Within DFT-HSE06, the WC-type ZrSe(11-20) surface (10.6 Å thick film) is found to have a work function Φ of 3.31 eV.